Computed values

r²SCAN+SOC run on BiPtSe [P2₁3], (001) slab, slab thickness = 9.7 Å (remark: doubtful: it includes the strain energy of another functional's geometry) finished: surface energy = 0.44 J/m2
LDA run on Ga₃V [I4/mmm], (100) slab, slab thickness = 5.5 Å (remark: doubtful: it includes the strain energy of another functional's geometry) finished: surface energy = 1.88 J/m2